At the r2SCAN level, a (1 1 -3) slab of double perovskite La2MnTiO6 shows a specific surface energy of 1.1 J m⁻².